- cubic copper [Fm-3m, #225], substitutional iron, 1 in 27: PBE substitution energy 0.82 eV
- hexagonal Ag2O [P-3m1], Pb substituting for Ag, 1 in 18: LDA (remark: doubtful: it includes the strain energy of another functional's geometry) substitution energy -1.56 eV
- SiGe [P-6m2], Ga substituting for Si (next to 4 Si), 1 in 36: MACE-MPA-0 (machine-learned potential) substitution energy 0.26 eV
- hexagonal MoWSe2S2 [P-6m2, #187], chromium incorporated on the tungsten sublattice, 1 in 4: PBE (remark: doubtful: it includes the strain energy of another functional's geometry) substitution energy 0.87 eV
- Ag5In3 [P-3m1], Pb substituting for Ag (site 2 of 3), 1 in 20: PET-OMat-S (machine-learned potential) substitution energy 0.07 eV
- 15R-carborundum, nitrogen incorporated on the carbon sublattice (site 2 of 5), 1 in 20: PBE substitution energy 0.04 eV
- tetragonal TiZr3N4 [P4/mmm, #123], chlorine incorporated on the nitrogen sublattice (next to 1 Ti and 5 Zr), 1 in 16: LDA (remark: doubtful: it includes the strain energy of another functional's geometry) substitution energy 4.57 eV
- orthorhombic TaMo2TiS8 [Pmm2, #25], phosphorus incorporated on the sulfur sublattice (next to 1 Mo and 2 Ti), 1 in 32: r2SCAN+D3(BJ) substitution energy 1.52 eV